5-layer-thick WS$_{2}$ nanosheet stacked in the order AbA, BaB, AbA, BaB, AbA, atomic planes listed from the bottom, A/B/C for anions and a/b/c for cations; LDA (remark: not checked against measurements); V_2 − V_1 (mean electrostatic potential at each layer's atoms, layers numbered from the bottom): 11.8 mV; V_3 − V_2 (mean electrostatic potential at each layer's atoms, layers numbered from the bottom): -0.1 mV; V_4 − V_3 (mean electrostatic potential at each layer's atoms, layers numbered from the bottom): 0.1 mV; V_5 − V_4 (mean electrostatic potential at each layer's atoms, layers numbered from the bottom): -11.8 mV
zinc blende Ge$_{0.5}$Si$_{0.5}$, point defect Cr$_{Ge}$; DD-RSH-CAM (remark: this method missed its lab check); highest stable defect charge state: 0.00 e; lowest stable charge state: -1 e
perovskite SrTiO3 with 2 Sc for Ti and 1 O vacancy in 8 formula units, lowest arrangement found, stress-free, space group P1; HSE06 on r²SCAN+rVV10 geometries (remark: not checked against measurements); calculated band-gap energy: 4.03 eV
ZrO$_{2}$ (polar orthorhombic, No. 29) doped with Sr and W on 3.12% and 3.12% of the cation sites respectively, mechanically free, single Zr$_{30}$SrWO$_{64}$ SQS, monodomain, long axis as 1, polarization as 3, sign of P taken from the fluorite reference; LDA (remark: not checked against measurements); elastic tensor component C$_{11}$: 373 GPa; elastic tensor component C$_{22}$: 378 GPa; elastic tensor component C$_{33}$: 351 GPa; elastic tensor component C$_{23}$: 130 GPa; elastic tensor component C$_{13}$: 120 GPa; elastic tensor component C$_{12}$: 155 GPa
substitutional F on the O site in amorphous In-Ga-O (In:Ga = 3:1), O site, original bond lengths 1.82 Å (Ga), 2.23 Å (In), 2.24 Å (In); DD-PBE0 (remark: a learned potential made the glass; not checked against measurements; one site in one model); transition level (-1/+1) below E$_{c}$: -1.17 eV
the gas-phase reaction AlH2(OtBu) → AlH + tBuOH; r²SCAN-D4//PBE0-D3(BJ) (remark: not checked against measurements); enthalpy of activation, ΔH‡, at T = 298 K for one step: 276.7 kJ/mol
gas-phase reaction SeH(iPr) → SeH + iPr; CCSD(T)//PBE0-D3(BJ); bond-breaking enthalpy at 298 K: 259.6 kJ/mol
a 4-layer stack of MoSe2 in AbA CaC BcB CbC stacking, sites lettered from the bottom, anions in capitals; HSE06 on r²SCAN+rVV10 geometries (remark: not checked against measurements); VBM at Γ relative to the vacuum level above: -5.408 eV; VBM weight on layer 1 from the bottom: 18 %; VBM weight on layer 2 from the bottom: 49 %; VBM weight on layer 3 from the bottom: 28 %; VBM weight on layer 4 from the bottom: 5 %; CBM energy at 0.56 of the distance from Γ to K, referenced to the top-surface vacuum level: -3.878 eV